First-principles data

PH2(tBu) adsorbed on α-cristobalite SiO2(101) with 4.9 single silanols per nm², coverage 0.61 per nm², intact by RPBE-D3//r2SCAN+rVV10 (remark: the same calculation in r2SCAN+rVV10 missed its lab check) => adsorption energy E$_{ads}$ (negative = exothermic) -0.54 eV
atomic Cl adsorbed on Si(100)-(2×1), with one Cl on each dimer atom, coverage 0.85 per nm² by rev-vdW-DF2//r2SCAN+rVV10 (remark: not checked against measurements; a bond of the surface opens) => adsorption energy E$_{ads}$ (negative = exothermic) -1.57 eV, adsorption energy relative to ½ Cl$_2$ -0.15 eV
ZnEt2 adsorbed on hydroxylated α-Al2O3(0001), with 15.3 bridging OH per nm², coverage 0.73 per nm², intact by rev-vdW-DF2//r2SCAN+rVV10 (remark: not checked against measurements) => adsorption energy E$_{ads}$ (negative = exothermic) -0.64 eV
B2H6 adsorbed on fluorinated monoclinic HfO2(001), with 7.6 bridging F per nm², coverage 0.95 per nm², intact by RPBE-D3//r2SCAN+rVV10 (remark: not checked against measurements; one of several forms of this termination; the surface is metastable, as it has a lower form; at best metastable, as a reacted form is lower in r2SCAN+rVV10) => adsorption energy E$_{ads}$ (negative = exothermic) -0.43 eV